Crystal	Symmetry	Case	Functional	ΔE_sub [eV]
Nb5Te4	I4/m, No. 87	Sn_Nb (12-fold site), site fraction 1/15	PET-OMAD-S (machine-learned potential)	1.22